Computed values

| Crystal | System | Method | Remark | Quadrupole coupling C_Q of ⁷¹Ga [MHz] |
|---|---|---|---|---|
| amorphous InGaZnO₄ cooled from the melt at 270 K/ps | Ga atom (bonded to 5 O; 3.90 Å from the defect) at interstitial H (charge +1; as a hydroxyl; nearest metals Zn at 2.2 Å, Ga at 2.4 Å, Zn at 2.6 Å, Zn at 2.7 Å and In at 2.7 Å) | HSE06 on r2SCAN geometries | such values missed their lab check; a learned potential made the glass | -18.0 |